Task: estimate the WC result for a neutral Ga vacancy (next to 4 Fe and 6 Ga) in ZrFe5Ga7 (C2) (26-atom cell).
Answer: density of states within about 0.4 eV of the Fermi level 0.657 states/eV per atom, spin polarisation near the Fermi level -18.68 %, net spin moment of the cell 19.48 μB and largest spin moment on one atom 2.320 μB

Task: estimate the DFT (PBEsol) result for a calcium-on-strontium substitution (Ca_{Sr}) (14-fold site) in OSi10Sr10 (C2/m) (1 of 20 replaced).
Answer: density of states within about 0.4 eV of the Fermi level 0.329 states/eV per atom

Task: estimate the r2SCAN meta-GGA result for Ba2LaCu3O7 (P4mm).
Answer: density of states within about 0.4 eV of the Fermi level 0.339 states/eV per atom

Q: What does rev-vdW-DF2 give for a calcium-on-strontium substitution (Ca_{Sr}) (site 1 of 2) in AsP5Sr8 (I-4) (Ca doping level: 6.25%)?
A: The density of states within about 0.4 eV of the Fermi level is 0.871 states/eV per atom.